First-principles data

With r2SCAN on HSE06 geometries, we obtain for selenium on the oxygen site (Se_O) in monoclinic ZrO2 in P2_1/c, #14 (charge +1, spin 1/2, on the O site with 3 Zr at a mean 2.09 Å, about C1 symmetry, nucleus: Zr with 6 O at 2.05 to 2.28 Å and 1 Se at 2.54 Å, 2.54 Å from the atom with the most spin) (remark: this charge is never the stable one; the isotropic part lacks core polarization; in a test radical the isotropic part was over 25% off the all-electron value) an axial ⁹¹Zr hyperfine coupling b (A∥ = a + 2b) of -4.92 MHz.